First-principles data

formula  space group  case  theory  remark  result
V_O with added N near the a-HfO₂/a-In₂O₃ interface  -  5.4 Å deep in a-HfO₂, measured from interface 1  HSE06  one site in one model; a metastable level; the defect moves or rebonds away from this site; includes a wider rearrangement of the stack; an unsure charge correction; this method missed its lab check  transition level above valence band of amorphous In2O3 (+4/+3) 1.90 eV
CH₃NH₂(ads) → CH₃NH(ads) + H(ads) on HfSi(210) (Si termination, b < c < a setting)  -  -  rev-vdW-DF2  not checked against measurements  reaction energy (each species adsorbed separately) 0.37 eV
bare Ru(0001) slab  -  surface Ru atom (bonded to 9 Ru, and to Ti of the adsorbate; level with the adsorbate-free surface's top heavy atom) beside the adsorbed product of the step TiCl4 → TiCl3* + Cl*, coverage 0.99 × 10¹⁴ cm⁻²  r2SCAN ΔSCF on r2SCAN+rVV10 geometries  its lab check passed, but had no case like this; the product may have lower forms  core-level Ru 3d5/2 binding energy (from the Fermi level, calibrated to one measured line) 279.59 eV; core-level Ru 3d5/2 binding-energy shift (relative to the substrate's own line) -0.40 eV; initial-state part of the Ru 3d5/2 shift (relative to the substrate's own line) -0.66 eV; final-state (screening) part of the Ru 3d5/2 shift (relative to the substrate's own line) 0.26 eV
amorphous SiO2 with 4.1 Si-CH3 per nm²  -  surface C atom (bonded to 3 H, and to F of the adsorbate; 1.4 Å below the adsorbate-free surface's top heavy atom) beside reacted XeF2 (split into Xe (with no bond to the surface), CH3F (with CH3 from the slab, with no bond to the surface) and F (on Si)), coverage 0.69 per nm²  r2SCAN ΔSCF on r2SCAN+rVV10 geometries  its lab check passed, but had no case like this; one small patch, and a learned potential made the glass; other products may be lower  core-level C 1s binding energy (from the vacuum level of the adsorbate-free surface, calibrated to one measured line) 291.90 eV
L21 Cu₂InSc  -  geometry optimized at the r²SCAN level  LAK + Boltzmann transport with a constant mean free path  the same calculation in r2SCAN missed its lab check; the mean Hall coefficient's sign depends on the scattering that is assumed  ordinary weak-field Hall coefficient at 295 K (negative if electron-like) 2.15 ×10⁻¹⁰ m³/C
3C-SiC (F-43m) at a substitutional Bi doping level of 4.5×10²⁰/cm³ (0.926% of Si sites)  -  periodic dopants in the neutral charge state, lattice vectors of the r2SCAN-relaxed undoped host, spin-orbit effects omitted  r²SCAN  the same calculation in HSE06 missed its lab check  theoretical change in the band gap on doping (between the host-like band edges) 0.004 eV
GaN(101̄0) surface with one NH₂ on every surface Ga atom and one H on every surface N atom  -  etch step *NH + HCl(g) → Cl (on 1 Ga) + *NH-H (HCl splitting its H-Cl bond), simulation cell of 0.99 nm²  r2SCAN+rVV10  the saddle covers only a later part of the step  change in the cell's outward dipole (at the transition state, from the surface before the step) -0.39 e Å
diffusion of the Al vacancy in bulk CsCl-type NiAl  -  -  RPBE  not checked against measurements  migration barrier 1.65 eV
interstitial F in amorphous In-Ga-Zn oxide (In:Ga:Zn = 1:3:2)  -  at a site where it rests at charge -1 as a fluoride ion, with F bonded to Ga at 2.01 Å, Zn at 2.10 Å, Fermi level at the conduction band minimum, against ½F2  DD-PBE0  a learned potential made the glass; not checked against measurements; one site in one model  formation energy (charge -1) -3.63 eV
Si occupying a single Al vacancy 5.5 Å below the γ-TiAl(110) surface with Al termination  -  indexing convention: 4 atoms per unit cell  BEEF-vdW on rescaled rev-vdW-DF2 geometries  the same calculation in rev-vdW-DF2 missed its lab check on pure metals  substitution energy (Si taken from solid Si, Al returned to solid Al) -0.32 eV
gas-phase dissociation Ru(iPrCp) → Ru + iPrCp  -  -  r2SCAN-D4//ωB97X-D3(BJ)  not checked against measurements; an atom's spin-orbit lowering may be too small  bond dissociation energy at 0 K 3.11 eV
fluorine substituting for oxygen in amorphous gallium zinc oxide with Ga:Zn = 1:2  -  charge -1, as a fluoride ion, with two electrons trapped near it, with F bonded to Ga at 1.87 Å, Zn at 2.03 Å  r²SCAN  a learned potential made the glass  highest harmonic wavenumber of the defect's atoms, with the host held 456 cm-1; Bader charge of that F -0.80 e
gaseous trimethoxy(methyl)silane (SiMe(OMe)3)  -  Si atom (bonded to 3 O and C), molecule in vacuo  HSE06 ΔSCF on r2SCAN+rVV10 geometries  -  core-level Si 2p3/2 binding energy (from the vacuum level, calibrated to one measured line) 107.34 eV; core-level Si 2p3/2 binding-energy shift (relative to Si bonded to 4 H in gaseous SiH4) 0.24 eV
ordered In₀.₁₂₅Al₀.₈₇₅N  Cm  Cl at an interstitial site (Clᵢ), chemically ordered alloy  r2SCAN with HSE06 band edges  a lower state may be missing; not converged with the cell's size  zero phonon line (hole capture at charge -1) 3.33 eV; relaxation energy (hole capture at charge -1) 0.93 eV; mean phonon energy (hole capture at charge -1) 64 meV; lower bound on the Huang Rhys factor (hole capture at charge -1) 14.5; classical barrier to nonradiative capture (hole capture at charge -1) 1.55 eV; emission width at 300 K (hole capture at charge -1) 0.62 eV
Si₂Ti  Fddd  freestanding (001) thin film (t = 0.21 nm), 1 monolayer at 300 K, current in the [100] direction, setting with a shortest and c longest  RPBE on rescaled r2SCAN geometries  not checked against measurements  ballistic conductance per width (Fermi level shifted by -0.2 eV) 4.33 G₀/nm; ballistic conductance per width (Fermi level shifted by -0.1 eV) 3.94 G₀/nm; ballistic conductance per width (Fermi level shifted by +0.1 eV) 3.90 G₀/nm; ballistic conductance per width (Fermi level shifted by +0.2 eV) 4.12 G₀/nm
gas-phase oxidative addition Pt(acac)2 + H2O → PtH(acac)2(OH)  -  acac: acetylacetonate  ωB97X-D3(BJ)  a species has a lower, rearranged form  reaction entropy at 298 K and 1 bar -134.2 J/(mol K); zero-point contribution to the reaction enthalpy 5.3 kJ/mol
single Cu atom on suspended single-layer 1H-NbS₂ with one V_S in the top face  -  -  RPBE on rev-vdW-DF2 geometries  not checked against measurements  barrier to pass through the sheet from where it lands (from above) 2.18 eV; barrier to pass through the sheet from where it lands (from below) 2.12 eV
Ni adsorbed on free-standing monolayer 1T-PtS₂  -  -  rev-vdW-DF2  -  most stable charge with Fermi level in mid gap 0.00 e
Ge  P6₃/mmc  slip by 1/3[1̄21̄0] on the (101̄0) plane, slip between the closely spaced atomic planes, d = 1.15 Å  LDA on r2SCAN geometries  not checked against measurements  unstable stacking fault energy (also relaxed sideways) 1754 mJ/m²
the gas-phase ion-pair formation e⁻ + c-C4H3F5 → C4H2F5⁺ (SMILES FC1[CH]C(F)(F)C1(F)F) (rearranged) + H⁻ + e⁻  -  parent molecule: 1,1,2,2,3-pentafluorocyclobutane  r2SCAN-D4//ωB97X-D3(BJ)  not checked against measurements  thermochemical threshold energy at 0 K 11.41 eV
the aqueous cleavage of the Si-O bond of Si(OH)F2-OSiH3 (a cluster model of SiO2) by NH3  -  3 further explicit waters, etchant at 1 mol/L, associative path  r2SCAN-D4/SMD//B3LYP-D4  this method missed its lab check  Gibbs energy of the reactant complex relative to the separated reactants (25 °C) -11.2 kJ/mol; Gibbs energy of the first transition state relative to the separated reactants (Si-N forms, 25 °C) 29.8 kJ/mol; Gibbs energy of the first intermediate relative to the separated reactants (adduct, 25 °C) 3.4 kJ/mol; Gibbs energy of the second transition state relative to the separated reactants (Si-O forms, 25 °C) 37.9 kJ/mol; Gibbs energy of the second intermediate relative to the separated reactants (adduct, 25 °C) 20.2 kJ/mol; Gibbs energy of the third transition state relative to the separated reactants (3 H transfers, 25 °C) 43.4 kJ/mol
transition state of the gas-phase ligand exchange SiCl(CH3)3 + SiH3N(CH3)2 → Si(CH3)3(N(CH3)2) + SiH3Cl  -  reaction path with 2S+1 = 1  ωB97X-D3(BJ)  -  magnitude of the imaginary frequency 131 cm-1; total Hirshfeld charge on the first reactant's atoms -0.15 e
corundum (Al₂O₃)  -  H–H defect pair (Hᵢ–Hᵢ), defect charge of +2  r²SCAN  -  Bader charge of Al (one atom 1.5 Å from the defect's centre) 2.49 e; Bader charge of O (one atom 1.5 Å from the defect's centre) -1.66 e; Bader charge of O (one atom 1.9 Å from the defect's centre) -1.66 e; Bader charge of O (one atom 2.0 Å from the defect's centre) -1.56 e; Bader charge of O (one atom 2.1 Å from the defect's centre, the lower in value of 2 sorts there) -1.67 e; Bader charge of O (one atom 2.1 Å from the defect's centre, the higher in value of 2 sorts there) -1.55 e
W(110) (clean surface)  -  bis(cyclopentadienyl)dihydridomolybdenum adsorbed, 1.13 nm² surface unit cell, gas-phase pressure of 10 Pa  transition-state theory on rev-vdW-DF2//r2SCAN+rVV10  this method missed its lab check on desorption; the adsorbed molecule has a nearly broken bond  log10 of the equilibrium fractional coverage by the intact molecule, ignoring reactions (250 °C) 0.0
aqueous cleavage of the Si-Sb bond of SiH2(OH)-SbH2 (a cluster model of antimony-doped silicon) by HF  -  explicit solvation by 3 further H2O, 1 mol dm⁻³ etchant, by an associative mechanism  LC-ωPBE-D3(BJ)/SMD//B3LYP-D4  this method missed its lab check; in ωB97M-V/SMD it lies below a neighboring minimum, so is no barrier from that side  Gibbs energy of the second transition state relative to the separated reactants (Si-Sb breaks, 25 °C) 55.1 kJ/mol; Gibbs energy of the third transition state relative to the separated reactants (H transfer, 25 °C) 39.1 kJ/mol
carbon-doped oxide (SiCOH) with one CH3 for every three Si (amorphous Si₃₀C₁₀O₅₅H₃₀ model)  -  reaction Si-O + NH3 → Si-NH2 + H-O of one molecule with one Si-O bond, breaking one 1.62 Å bond, chosen for its low saddle-point energy, between an attacked Si with 4 O ligands and a leaving O linking 2 Si at an angle of 122°  r2SCAN+rVV10  the glass is a bond-switching model; the starting state may be no true minimum  zero-point correction to the energy of the molecule beside the bond before it reacts (relative to the free gas and the empty glass) 0.04 eV
CNb  Fm3̄m  H at an interstitial site (Hᵢ), H absorbed from H₂ gas into its preferred site, coordinated to 1 C  r2SCAN+rVV10 on rescaled r2SCAN geometries  not checked against measurements; the defect's cell may have distorted, which slightly raises its energy  solution energy (without zero-point energy) 1.89 eV; solution energy (with zero-point energy from r2SCAN) 2.04 eV
OH-terminated m-HfO₂(1̄11) (terminal OH: 2.3 nm⁻², bridging OH: 2.3 nm⁻²)  -  surface Hf atom (bonded to 6 O, and to N of the adsorbate; 1.8 Å below the adsorbate-free surface's top heavy atom; one of 2 alike) beside the adsorbed product of the step O-Hf(C5H5)(NMe2)2* + O3 → O-Hf(NMe2)2(C5H5O3)* (earlier: HfCp(NMe2)3 binds at O-H and loses NMe2 as HNMe2), coverage 0.76 × 10¹⁴ cm⁻²  PBEsol ΔSCF on r2SCAN+rVV10 geometries  its lab check passed, but had no case like this; its calibration, in a metal, may not carry over; the product may have lower forms; less sure for a transition metal in a compound  core-level Hf 4f7/2 binding energy (from the vacuum level of the adsorbate-free surface, calibrated to one measured line) 20.93 eV
a single Sn adatom on graphene  -  -  r2SCAN+rVV10  this method missed its lab check on barriers  hopping diffusion barrier in the easiest direction 0.014 eV
antipolar o-Hf₀.₅Zr₀.₅O₂ (Pbca) with 18.8% In cation substitution compensated by 4.69% vacancies on the O sublattice  -  0 GPa, Hf₁₃Zr₁₃In₆O₆₁ quasirandom supercell, single configuration  LDA  not checked against measurements  shortest edge of the pseudocubic cell 5.013 Å; middle edge of the pseudocubic cell 5.053 Å; longest edge of the pseudocubic cell 5.159 Å
gaseous NbF5(AsH3)  -  name: (arsine)pentafluoroniobium  ωB97M-V without VV10//ωB97X-D3(BJ)  -  dipole moment 3.73 D
interstitial O in a non-crystalline In-Ga-Zn mixed oxide (In:Ga:Zn = 2:1:1 by moles of metal)  -  averaged across sites, E_F at the CBM, relative to half the O₂ energy  HSE06 (relaxed in HSE06)  a learned potential made the glass; not checked against measurements, and a related check on crystals missed  formation energy (charge 0) 0.91 eV; formation energy (charge -1) 0.39 eV; formation energy (charge -2) -0.89 eV